{"formula": "ordered Ga0.5Al0.5P", "sg": "Cm", "case": "Cm-ordered, unlike-pair fraction 56%", "xc": "GFN1-xTB (tight binding)", "energy relative to the Cm order with 44% unlike pairs [meV/atom]": -6.029}
{"formula": "ordered CdS0.5Se0.5", "sg": "Cm", "case": "Cm-ordered, unlike-pair fraction 50%", "xc": "DFT (PBE)", "energy relative to the Cm order with 44% unlike pairs [meV/atom]": -0.985}